DFT results

With DFT (r2SCAN), we obtain for the Y-Ga-Au compound Y2GaAu [Amm2] (remark: doubtful: the cell and its end members may not have kept one structure) an energy relative to the composition-weighted average of YGa and YAu in their Cmcm forms of 29.73 meV per atom.